Compound, Space group, System, Functional, Result, measured
ordered Sn0.5Si0.5C, No. 115, -, PBE, average electron effective mass 0.31 m0, -
B1 lithium chloride, -, -, GW (G₀W₀@LDA), calculated smallest valence-to-conduction band gap at the same k-point 8.959 eV, band gap = 9.4 eV (NaCl structure)
cubic perovskite cesium calcium fluoride, -, -, PBE, low-frequency dielectric constant 9.3, -
MgZn4CdO6, P3m1, "+1.6% biaxial strain in the (0001) plane, other dimensions held", PBE, mean NN distance 2.026 Å; smallest first-neighbour distance of zinc 1.997 Å; longest Zn bond length in the first coordination shell 2.049 Å, -